DFT results

Within DFT-r2SCAN, an In atom (bonded to 5 O; 2.97 Å from the defect) at an O vacancy holding one H (charge +1; as H on metal; the missing O was bonded to 1 In and 3 Zn; nearest metals Zn at 2.0 Å, Zn at 2.1 Å, Zn at 2.4 Å, In at 2.5 Å and In at 3.0 Å) in amorphous In-Ga-Zn oxide (In:Ga:Zn = 3:1:1) (remark: not checked against measurements; a learned potential made the glass; without the cell's charged background, about 0.2 eV higher per unit of positive charge; with the core hole its sign may differ) is found to have an initial-state In 1s core-level binding energy shift relative to the In average in the defect-free film of 0.06 eV and an initial-state In 1s core-level binding energy shift relative to the same atom in the defect-free structure of 0.24 eV.
polar orthorhombic (Pca21) HfO2 with Sc on 6.25% of the cation sites and compensating vacancies on 1.56% of the O sites (clamped to the polar phase's (001) plane at -3% biaxial strain, in its own lowest orientation, one quasi-random Hf30Sc2O63 cell) was studied in DFT-r2SCAN (remark: not checked against measurements), where its calculated Eg (counting any defect levels) equals 3.99 eV.